Computed values

In at the Σ3 (112)[1-10] symmetric tilt grain boundary in fcc Cu, one solute atom per 0.63 nm² by DFT (PBEsol) (remark: only its sign in r2SCAN was checked against measurements) => free-surface minus interface segregation energy per solute atom (Rice-Wang, negative = embrittling), with the solute at its as-cleaved surface site -0.47 eV
gas-phase reaction BiH2(NHtBu) → BiH + tBuNH2 by transition-state theory on ωB97M-V//PBE0-D3(BJ) (remark: not checked against measurements; the products need a change of spin) => log10[k∞(200 °C)/s⁻¹] -3.2, log10[k∞(300 °C)/s⁻¹] -0.4, log10[k∞(400 °C)/s⁻¹] 1.7
amorphous In-Ga-O with In:Ga = 1:5, O atom (bonded to 3 Ga at 1.81 to 1.97 Å), undefected host, quenched structure no. 1 by LAK on r2SCAN geometries (remark: such values missed their lab check; a learned potential made the glass) => ¹⁷O C_Q 4.94 MHz
AlN(10-10) with Al-NH2 and N-H surface groups, one on each top Al and N atom, reaction N-H* + N-AlCl2* → (N)2AlCl* + HCl (later ligand exchange; following N-H* + AlCl3 → N-AlCl2* + HCl; the grafted Al is bonded to one N and two NH2 of the surface), 0.93 nm² surface cell by RPBE//r2SCAN+rVV10 (remark: r2SCAN+rVV10 missed its lab check on barriers; may be largely strain; other bonds change too; the saddle may be that of another motion) => barrier height 1.70 eV, reverse activation barrier measured from the adsorbed final state 0.36 eV, overall activation energy, largest rise from any state to a later one, with desorption included 2.25 eV
reaction Al(CH3)(Cp)* → Al(CH3)* + (Cp)* on Al/Ni-terminated NiAl(110) by harmonic transition-state theory on optB88-vdW//rev-vdW-DF2 (remark: the same calculation in rev-vdW-DF2 missed its lab check on barriers; the saddle is mainly another motion than the bond's breaking) => log10(k_1/s⁻¹), forward step, T = 200 °C 8.6, log10(k_1/s⁻¹), forward step, T = 300 °C 9.1, log10(k_1/s⁻¹), forward step, T = 400 °C 9.5, log10 of the reverse reaction rate per site in s⁻¹ at unit coverages and 300 °C 9.9
rutile SnO2 in P42/mnm, Ga on Sn's site, charge -1, no free-carrier scattering, 1e20 defects/cm³, averaged over directions by r2SCAN + T-matrix and Boltzmann transport (remark: this method missed its lab check on dopants that give free carriers) => κ_L (300 K, defect mass perturbation only) 44.0 W m-1 K-1
bare (110) face of tungsten, reaction Ru(tmm)(CO)3 → Ru(tmm)(CO)3* (between the inhibitors; Ru(tmm)(CO)3 = tricarbonyl(trimethylenemethane)ruthenium) at a full inhibitor layer of butanal (bound by butanal → C4H7O* + ½ H2; 4.0 per nm²), less one molecule per cell,, in-plane cell area 1.48 nm², pressure of the gas 10 Pa by transition-state theory on optB88-vdW//r2SCAN+rVV10 (remark: not checked against measurements; from a constrained structure, not a true saddle; the inhibitors move aside, over an unknown barrier; the top may be a constrained point on the way into the layer; with estimated vibrations) => log10 of the rate constant from the adsorbed state in s⁻¹ at 250 °C -2.0
Sr-doped wurtzite ZnO with Sr on 25% of cation sites, fully relaxed Zn36Sr12O48 supercell, one special quasi-random structure by DFT-LDA (remark: the same calculation in r2SCAN+rVV10 missed its lab check) => ordinary component of the high-frequency dielectric tensor, E ⊥ c 4.48, ε_∞ parallel to c 4.51